DFT results

* MgHg3S2Te2 (R3m), +2% biaxial strain in the (0001) plane, other dimensions held: B3PW91 calculated minimum vertical band gap 0.258 eV
* GaO (gallium oxide) (Imm2), +0.5% uniaxial strain along [010]: GFN1-xTB (tight binding) E_strain 0.115 meV/atom, uniaxial stress (tension positive) 0.447 GPa
* Rh5Cu intermetallic (P4/mmm): PBEsol volume per atom 13.2 Å³/atom
* Mg4CuTl intermetallic (I422): LDA DOS within ~0.2 eV of EF 0.378 states/eV per atom
* YSc6GaN8 (yttrium scandium gallium nitride) (Cmmm): HSE06 formation enthalpy -1.76 eV atom⁻¹
* NaAgNb6O16 (sodium silver niobium oxide) (C2): r²SCAN mean high-frequency relative permittivity 5.405, mean long-wavelength refractive index 2.325
* Sc8Se7S5 (C2): PBEsol conduction-band effective mass 0.38 mₑ
* ZnCdSeTe (I212121), at 6 GPa: PBEsol (remark: without LO-TO splitting) highest phonon wavenumber at q = 0 (without LO–TO splitting) 243 cm-1